DFT results

Crystal	Case	Method	Nearest-neighbor Be-Se distance (charge state +2) [Å]	Beryllium displacement from the lattice site in the +2 charge state [Å]
wurtzite CdSe	Be_{Cd}	DD-RSH-CAM	2.19	0.33